the aqueous cleavage of the Si-O bond of SiH2(OH)-OSiH3 (a cluster model of hydrogen silsesquioxane) by acid hydrolysis with H3O⁺, 3 further explicit waters, etchant at 1 mol/L, associative path; ωB97M-V/SMD//B3LYP-D4 (remark: this method missed its lab check; the change with temperature is unreliable; probably too high, as the hydronium must stay beside the bond); maximum Gibbs energy rise from the reactants or any minimum to a later transition state at 80 °C: 89.8 kJ mol⁻¹; per-bond log10 TST rate (rate in s⁻¹) for 1 M etchant at T = 80 °C: -0.4; maximum Gibbs energy rise from the reactants or any minimum to a later transition state at 160 °C: 105.5 kJ mol⁻¹; per-bond log10 TST rate (rate in s⁻¹) for 1 M etchant at T = 160 °C: 0.2
aqueous-phase oxidation of GeH₃-SiH₃ (a model cluster for SiGe) with H₂O₂ at the Ge-Si bond, 3 extra explicit H2O, [etchant] = 1 M, multistep oxidation pathway; ωB97M-V/SMD//B3LYP-D4 (remark: this method missed its lab check; the change with temperature is unreliable; ωB97M-V's barriers for Ge and SiGe are far above those from measured etch rates); maximum Gibbs energy rise from the reactants or any minimum to a later transition state at 80 °C: 148.0 kJ mol⁻¹; per-bond log10 TST rate (rate in s⁻¹) for 1 M etchant at T = 80 °C: -9.0
wet-etch step in which aqueous OH⁻ breaks the Ge-Si bond of the SiGe cluster model GeH(GeH₃)₂-SiH₃, 3 additional explicit water molecules, 1 M etchant, direct pathway without adduct formation; ωB97M-V/SMD//B3LYP-D4 (remark: this method missed its lab check; the change with temperature is unreliable; ωB97M-V's barriers for Ge and SiGe are far above those from measured etch rates); maximum Gibbs energy rise from the reactants or any minimum to a later transition state at 80 °C: 134.9 kJ mol⁻¹; per-bond log10 TST rate (rate in s⁻¹) for 1 M etchant at T = 80 °C: -7.1
HF-assisted hydrolysis of the Si–Si bond in the silicon cluster model SiH₂(SiH₃)-SiH₃ in aqueous solution, 3 additional explicit water molecules, 1 M etchant, direct pathway without adduct formation; ωB97M-V/SMD//B3LYP-D4 (remark: this method missed its lab check; the change with temperature is unreliable); maximum Gibbs energy rise from the reactants or any minimum to a later transition state at 80 °C: 149.0 kJ mol⁻¹; per-bond log10 TST rate (rate in s⁻¹) for 1 M etchant at T = 80 °C: -9.2
wet-etch step in which aqueous HF₂⁻ breaks the Al-O bond of the Al₂O₃ cluster model Al(OH)F(H₂O)-OAl(OH)₂(H₂O), microsolvated by 3 extra waters, 1 mol/L etchant, metal binds the entering ligand first; ωB97M-V/SMD//B3LYP-D4 (remark: this method missed its lab check; the change with temperature is unreliable; the metal has fewer neighbors than in many solids, so may react far more easily than its film; the metal may hold too few waters; ωB97M-V's barriers on metals are below measured ones; forms with a further bridge, which can be much lower, were left out); maximum Gibbs energy rise from the reactants or any minimum to a later transition state at 80 °C: 42.0 kJ mol⁻¹; per-bond log10 TST rate (rate in s⁻¹) for 1 M etchant at T = 80 °C: 6.7
aqueous cleavage of the Si-O bond of Si(CH=CH2)(OH)2-OSiH3 (a cluster model of a low-k film or a silane's monolayer) by acid hydrolysis with H3O⁺, extra explicit waters: 3, etchant: 1 M, mechanism: associative; ωB97M-V/SMD//B3LYP-D4 (remark: this method missed its lab check; the change with temperature is unreliable; a structure keeps a stray imaginary mode; probably too high, as the hydronium must stay beside the bond); maximum Gibbs energy rise from the reactants or any minimum to a later transition state at 80 °C: 99.7 kJ mol⁻¹; per-bond log10 TST rate (rate in s⁻¹) for 1 M etchant at T = 80 °C: -1.9; maximum Gibbs energy rise from the reactants or any minimum to a later transition state at 160 °C: 116.0 kJ mol⁻¹; per-bond log10 TST rate (rate in s⁻¹) for 1 M etchant at T = 160 °C: -1.0
aqueous cleavage of the B-O bond of [B(OH)3-OSiH3]⁻ (a cluster model of borosilicate glass) by acid hydrolysis with H3O⁺, 3 additional explicit water molecules, 1 M etchant, dissociative pathway; ωB97M-V/SMD//B3LYP-D4 (remark: this method missed its lab check; the change with temperature is unreliable); maximum Gibbs energy rise from the reactants or any minimum to a later transition state at 80 °C: 32.9 kJ mol⁻¹; per-bond log10 TST rate (rate in s⁻¹) for 1 M etchant at T = 80 °C: 8.0; maximum Gibbs energy rise from the reactants or any minimum to a later transition state at 160 °C: 33.3 kJ mol⁻¹; per-bond log10 TST rate (rate in s⁻¹) for 1 M etchant at T = 160 °C: 8.9
breaking of the germanium–silicon bond of Ge(SiH₃)(OH)₂-SiH₃, a cluster mimicking SiGe, by the F⁻ anion with the NH₄⁺ cation in water, 3 extra explicit H2O, [preassociated etchant] = 1 M, associative mechanism; ωB97M-V/SMD//B3LYP-D4 (remark: this method missed its lab check; the change with temperature is unreliable; ωB97M-V's barriers for Ge and SiGe are far above those from measured etch rates); maximum Gibbs energy rise from the reactants or any minimum to a later transition state at 80 °C: 146.3 kJ mol⁻¹; log10 of the pseudo-first-order Eyring rate constant per bond in s⁻¹ at 80 °C and 1 mol/L preassociated etchant: -8.8
the aqueous cleavage of the Si-C bond of Si(OH)F2-CH2SiH3 (a cluster model of SiC or SiCO) by HF2⁻, 3 further explicit waters, etchant at 1 mol/L, associative path; ωB97M-V/SMD//B3LYP-D4 (remark: this method missed its lab check; the change with temperature is unreliable; B3LYP-D4 and ωB97M-V disagree, so the saddle may be misplaced); maximum Gibbs energy rise from the reactants or any minimum to a later transition state at 80 °C: 117.5 kJ mol⁻¹; per-bond log10 TST rate (rate in s⁻¹) for 1 M etchant at T = 80 °C: -4.5
SiO₂ etching by aqueous OH⁻ plus N(CH₃)₄⁺ (cluster SiF₃-OSi(OH)₃, Si-O bond broken), 3 extra explicit H2O, [preassociated etchant] = 1 M, associative mechanism; ωB97M-V/SMD//B3LYP-D4 (remark: this method missed its lab check; the change with temperature is unreliable); maximum Gibbs energy rise from the reactants or any minimum to a later transition state at 80 °C: 71.7 kJ mol⁻¹; log10 of the pseudo-first-order Eyring rate constant per bond in s⁻¹ at 80 °C and 1 mol/L preassociated etchant: 2.3
aqueous reaction of H₃PO₄ with Hf(OH)₃-NHHf(OH)₃ (a model cluster for the oxidised surface of hafnium nitride) that breaks the Hf–N bond, microsolvated by 3 extra waters, 1 mol/L etchant, metal binds the entering ligand first; ωB97M-V/SMD//B3LYP-D4 (remark: this method missed its lab check; the change with temperature is unreliable; rough, as its top isn't a saddle; the metal has fewer neighbors than in many solids, so may react far more easily than its film; the metal may hold too few waters; ωB97M-V's barriers on metals are below measured ones; forms with a further bridge, which can be much lower, were left out); maximum Gibbs energy rise from the reactants or any minimum to a later transition state at 80 °C: 67.7 kJ mol⁻¹; per-bond log10 TST rate (rate in s⁻¹) for 1 M etchant at T = 80 °C: 2.9; maximum Gibbs energy rise from the reactants or any minimum to a later transition state at 160 °C: 67.9 kJ mol⁻¹; per-bond log10 TST rate (rate in s⁻¹) for 1 M etchant at T = 160 °C: 4.8
aqueous scission of the titanium–oxygen bond in Ti(OH)₃-OTi(OH)₃ (a molecular model for TiO₂) by HF in the presence of H₃O⁺, 3 extra explicit H2O, [preassociated etchant] = 1 M, via initial coordination of the entering group to the metal; ωB97M-V/SMD//B3LYP-D4 (remark: this method missed its lab check; the change with temperature is unreliable; the metal has fewer neighbors than in many solids, so may react far more easily than its film; the metal may hold too few waters; ωB97M-V's barriers on metals are below measured ones; forms with a further bridge, which can be much lower, were left out); maximum Gibbs energy rise from the reactants or any minimum to a later transition state at 80 °C: 53.7 kJ mol⁻¹; log10 of the pseudo-first-order Eyring rate constant per bond in s⁻¹ at 80 °C and 1 mol/L preassociated etchant: 4.9
reaction of HF₂⁻(aq) with the low-k SiOCH model cluster Si(CH₃)₃-OSiH₃ that cleaves the Si–O bond, extra explicit waters: 3, etchant: 1 M, mechanism: associative; ωB97M-V/SMD//B3LYP-D4 (remark: this method missed its lab check; the change with temperature is unreliable); maximum Gibbs energy rise from the reactants or any minimum to a later transition state at 80 °C: 90.7 kJ mol⁻¹; per-bond log10 TST rate (rate in s⁻¹) for 1 M etchant at T = 80 °C: -0.6
Si–Si bond-breaking reaction between HF₂⁻ and Si(SiH₃)(SnH₃)(OH)-SiH₃, a cluster model for SiGeSn, in water, extra explicit waters: 3, etchant: 1 M, mechanism: associative; ωB97M-V/SMD//B3LYP-D4 (remark: this method missed its lab check; the change with temperature is unreliable; B3LYP-D4 and ωB97M-V disagree, so the saddle may be misplaced); maximum Gibbs energy rise from the reactants or any minimum to a later transition state at 80 °C: 93.8 kJ mol⁻¹; per-bond log10 TST rate (rate in s⁻¹) for 1 M etchant at T = 80 °C: -1.0
HF-promoted Si–N hydrolysis of the silicon nitride model cluster Si(NH₂)₃-N(SiH₃)₂ in water, extra explicit waters: 3, etchant: 1 M, mechanism: associative; ωB97M-V/SMD//B3LYP-D4 (remark: this method missed its lab check; the change with temperature is unreliable; probably overstates the barrier, as another protonated group would leave first; ωB97M-V's Si-N barriers are far below those from measured etch rates); maximum Gibbs energy rise from the reactants or any minimum to a later transition state at 80 °C: 94.3 kJ mol⁻¹; per-bond log10 TST rate (rate in s⁻¹) for 1 M etchant at T = 80 °C: -1.1
aqueous oxidation of the Si-Si bond of Si(SiH3)F2-SiH3 (a cluster model of silicon) by H2O2 with H3O⁺, nonconcerted oxidation, 3 additional explicit H₂O, 1 M preformed etchant complex; ωB97M-V/SMD//B3LYP-D4 (remark: this method missed its lab check; the change with temperature is unreliable); maximum Gibbs energy rise from the reactants or any minimum to a later transition state at 80 °C: 93.9 kJ mol⁻¹; log10 of the pseudo-first-order Eyring rate constant per bond in s⁻¹ at 80 °C and 1 mol/L preassociated etchant: -1.0
the aqueous cleavage of the Si-N bond of Si(NHSiH3)(OSiH3)(OH)-NHSiH3 (a cluster model of silicon oxynitride) by HF with H3O⁺, 3 further explicit waters, etchant at 1 mol/L, its parts already together, associative path; ωB97M-V/SMD//B3LYP-D4 (remark: this method missed its lab check; the change with temperature is unreliable; ωB97M-V's Si-N barriers are far below those from measured etch rates); maximum Gibbs energy rise from the reactants or any minimum to a later transition state at 80 °C: 37.5 kJ mol⁻¹; log10 of the pseudo-first-order Eyring rate constant per bond in s⁻¹ at 80 °C and 1 mol/L preassociated etchant: 7.3
Ge cluster model GeH(OH)₂-GeH₃ undergoing Ge-Ge oxidation by HO₂⁻ in water, 3 extra explicit H2O, [etchant] = 1 M, multistep oxidation pathway; ωB97M-V/SMD//B3LYP-D4 (remark: this method missed its lab check; the change with temperature is unreliable; probably too high, as this functional overestimates saddles with a long O-O bond; ωB97M-V's barriers for Ge and SiGe are far above those from measured etch rates); maximum Gibbs energy rise from the reactants or any minimum to a later transition state at 80 °C: 94.3 kJ mol⁻¹; per-bond log10 TST rate (rate in s⁻¹) for 1 M etchant at T = 80 °C: -1.1
aqueous cleavage of the Sn-O bond of Sn(OH)3-OZn(OH)(H2O)2 (a cluster model of an oxide of In, Ga, Zn or Sn, such as IGZO or ITO) by HF2⁻, microsolvated by 3 extra waters, 1 mol/L etchant, metal binds the entering ligand first; ωB97M-V/SMD//B3LYP-D4 (remark: this method missed its lab check; the change with temperature is unreliable; the metal has fewer neighbors than in many solids, so may react far more easily than its film; the metal may hold too few waters; ωB97M-V's barriers on metals are below measured ones; forms with a further bridge, which can be much lower, were left out); largest free energy barrier at 80 °C measured from the reactants or any preceding on- or off-pathway minimum: 67.4 kJ mol⁻¹; per-bond log10 TST rate (rate in s⁻¹) for 1 M etchant at T = 80 °C: 2.9
aqueous-phase oxidation of InCl₂(H₂O)-NH₂ (a model cluster for InN) with H₂O₂ at the In-N bond, 3 extra explicit H2O, [etchant] = 1 M, multistep oxidation pathway; ωB97M-V/SMD//B3LYP-D4 (remark: this method missed its lab check; the change with temperature is unreliable; probably too high, as this functional overestimates saddles with a long O-O bond; the metal has fewer neighbors than in many solids, so may react far more easily than its film; the metal may hold too few waters; ωB97M-V's barriers on metals are below measured ones); maximum Gibbs energy rise from the reactants or any minimum to a later transition state at 80 °C: 143.7 kJ mol⁻¹; per-bond log10 TST rate (rate in s⁻¹) for 1 M etchant at T = 80 °C: -8.4
aqueous Si–C hydrolysis by H2O in SiC or SiCO modeled as a Si(OH)₂F-CH₂SiH₃ cluster, 3 additional explicit water molecules, pure water, associative mechanism; ωB97M-V/SMD//B3LYP-D4 (remark: this method missed its lab check; the change with temperature is unreliable); maximum Gibbs energy rise from the reactants or any minimum to a later transition state at 80 °C: 181.8 kJ mol⁻¹; base-10 logarithm of the per-bond Eyring rate (s⁻¹) in neat water at 80 °C: -14.0; maximum Gibbs energy rise from the reactants or any minimum to a later transition state at 160 °C: 196.3 kJ mol⁻¹; base-10 logarithm of the per-bond Eyring rate (s⁻¹) in neat water at 160 °C: -10.7
Si nitride Si-N bond cleavage by HF₂⁻ (SiF₃-NHSi(OH)₃ cluster, aqueous phase), extra explicit waters: 3, etchant: 1 M, mechanism: associative; ωB97M-V/SMD//B3LYP-D4 (remark: this method missed its lab check; the change with temperature is unreliable; ωB97M-V's Si-N barriers are far below those from measured etch rates); maximum Gibbs energy rise from the reactants or any minimum to a later transition state at 80 °C: 30.6 kJ mol⁻¹; per-bond log10 TST rate (rate in s⁻¹) for 1 M etchant at T = 80 °C: 8.3
the aqueous cleavage of the Si-Si bond of SiH2(SiH3)-SiH3 (a cluster model of silicon) by NH2O⁻, 3 further explicit waters, etchant at 1 mol/L, associative path; ωB97M-V/SMD//B3LYP-D4 (remark: this method missed its lab check; the change with temperature is unreliable); maximum Gibbs energy rise from the reactants or any minimum to a later transition state at 80 °C: 71.8 kJ mol⁻¹; per-bond log10 TST rate (rate in s⁻¹) for 1 M etchant at T = 80 °C: 2.2
aqueous cleavage of the Si-Si bond of SiH-Si under the dimer of a nine-atom cage cut from Si(100) and capped with H (a cluster model of silicon) by water, direct mechanism in pure water, no adduct, 3 extra explicit H2O; ωB97M-V/SMD//B3LYP-D4 (remark: this method missed its lab check; the change with temperature is unreliable); maximum Gibbs energy rise from the reactants or any minimum to a later transition state at 80 °C: 138.2 kJ mol⁻¹; base-10 logarithm of the per-bond Eyring rate (s⁻¹) in neat water at 80 °C: -7.6; maximum Gibbs energy rise from the reactants or any minimum to a later transition state at 160 °C: 152.2 kJ mol⁻¹; base-10 logarithm of the per-bond Eyring rate (s⁻¹) in neat water at 160 °C: -5.4
HCl-mediated In–Sb bond scission in the InSb model cluster InCl₂(H₂O)-SbH₂ in water, 3 extra explicit H2O, [preassociated etchant] = 1 M, via initial coordination of the entering group to the metal; ωB97M-V/SMD//B3LYP-D4 (remark: this method missed its lab check; the change with temperature is unreliable; the metal has fewer neighbors than in many solids, so may react far more easily than its film; the metal may hold too few waters; ωB97M-V's barriers on metals are below measured ones); maximum Gibbs energy rise from the reactants or any minimum to a later transition state at 80 °C: 79.6 kJ mol⁻¹; log10 of the pseudo-first-order Eyring rate constant per bond in s⁻¹ at 80 °C and 1 mol/L preassociated etchant: 1.1
Si–Si bond rupture in aqueous medium with HF as the etching species (silicon represented by the cluster SiH₂(SiH₃)–SiH₃), 3 additional explicit water molecules, 1 M etchant, direct pathway without adduct formation; ωB97M-V/SMD//B3LYP-D4 (remark: this method missed its lab check; the change with temperature is unreliable); maximum Gibbs energy rise from the reactants or any minimum to a later transition state at 80 °C: 111.8 kJ mol⁻¹; per-bond log10 TST rate (rate in s⁻¹) for 1 M etchant at T = 80 °C: -3.7
hydrolytic cleavage of the silicon–nitrogen bond of the SiCN model compound Si(CH₃)(OH)₂-NHSiH₃ by H2O in an aqueous medium, 3 additional explicit water molecules, pure water, associative mechanism; ωB97M-V/SMD//B3LYP-D4 (remark: this method missed its lab check; the change with temperature is unreliable; ωB97M-V's Si-N barriers are far below those from measured etch rates); maximum Gibbs energy rise from the reactants or any minimum to a later transition state at 80 °C: 110.1 kJ mol⁻¹; base-10 logarithm of the per-bond Eyring rate (s⁻¹) in neat water at 80 °C: -3.4; maximum Gibbs energy rise from the reactants or any minimum to a later transition state at 160 °C: 125.9 kJ mol⁻¹; base-10 logarithm of the per-bond Eyring rate (s⁻¹) in neat water at 160 °C: -2.2
H₃PO₄-mediated Sn–O bond scission in the SnO₂ model cluster Sn(OH)₃-OSn(OH)₃ in water, microsolvated by 3 extra waters, 1 mol/L etchant, metal binds the entering ligand first; ωB97M-V/SMD//B3LYP-D4 (remark: this method missed its lab check; the change with temperature is unreliable; rough, as its top isn't a saddle; the metal has fewer neighbors than in many solids, so may react far more easily than its film; the metal may hold too few waters; ωB97M-V's barriers on metals are below measured ones; forms with a further bridge, which can be much lower, were left out); maximum Gibbs energy rise from the reactants or any minimum to a later transition state at 80 °C: 50.0 kJ mol⁻¹; per-bond log10 TST rate (rate in s⁻¹) for 1 M etchant at T = 80 °C: 5.5; maximum Gibbs energy rise from the reactants or any minimum to a later transition state at 160 °C: 51.5 kJ mol⁻¹; per-bond log10 TST rate (rate in s⁻¹) for 1 M etchant at T = 160 °C: 6.7
Si-Br cleavage in SiH(SiH₃)₂-Br by F⁻ (halogen-etched Si cluster model, aqueous), extra explicit waters: 3, etchant: 1 M, mechanism: associative; ωB97M-V/SMD//B3LYP-D4 (remark: this method missed its lab check; the change with temperature is unreliable; rough, as its top isn't a saddle); maximum Gibbs energy rise from the reactants or any minimum to a later transition state at 80 °C: 42.6 kJ mol⁻¹; per-bond log10 TST rate (rate in s⁻¹) for 1 M etchant at T = 80 °C: 6.6
hydrolysis of the Ge-Ge bond in GeH₂(GeH₃)-GeH₃ (a cluster model of germanium) in aqueous solution, direct mechanism in pure water, no adduct, 3 extra explicit H2O; ωB97M-V/SMD//B3LYP-D4 (remark: this method missed its lab check; the change with temperature is unreliable; rough, as its top isn't a saddle; ωB97M-V's barriers for Ge and SiGe are far above those from measured etch rates); maximum Gibbs energy rise from the reactants or any minimum to a later transition state at 80 °C: 176.6 kJ mol⁻¹; base-10 logarithm of the per-bond Eyring rate (s⁻¹) in neat water at 80 °C: -13.2; maximum Gibbs energy rise from the reactants or any minimum to a later transition state at 160 °C: 187.9 kJ mol⁻¹; base-10 logarithm of the per-bond Eyring rate (s⁻¹) in neat water at 160 °C: -9.7
wet-etch step in which aqueous HF₂⁻ breaks the Hf-O bond of the HfO₂ cluster model Hf(OH)₃-OHf(OH)₃, 1 further explicit water, etchant at 1 mol/L, a path on which the metal first binds the new group; ωB97M-V/SMD//B3LYP-D4 (remark: this method missed its lab check; the change with temperature is unreliable; the metal has fewer neighbors than in many solids, so may react far more easily than its film; the metal may hold too few waters; with so few waters the separated reactants lie too high, so the etchant seems too reactive; ωB97M-V's barriers on metals are below measured ones; forms with a further bridge, which can be much lower, were left out); maximum Gibbs energy rise from the reactants or any minimum to a later transition state at 80 °C: 64.3 kJ mol⁻¹; per-bond log10 TST rate (rate in s⁻¹) for 1 M etchant at T = 80 °C: 3.4
aqueous-phase reaction of OH⁻ with GeH₂F-GeH₃ (Ge cluster model) that breaks the Ge-Ge bond, extra explicit waters: 3, etchant: 1 M, mechanism: associative; ωB97M-V/SMD//B3LYP-D4 (remark: this method missed its lab check; the change with temperature is unreliable; ωB97M-V's barriers for Ge and SiGe are far above those from measured etch rates); maximum Gibbs energy rise from the reactants or any minimum to a later transition state at 80 °C: 87.7 kJ mol⁻¹; per-bond log10 TST rate (rate in s⁻¹) for 1 M etchant at T = 80 °C: -0.1